Calculated properties

At the r²SCAN level, Sn4Cu in Ccce, #68 shows a volume of 24.0 Å³ per atom.
According to MACE-MPA-0 (machine-learned potential), SnRbCsI6 in F-43m, #216 has a volume of 47.3 Å³ per atom.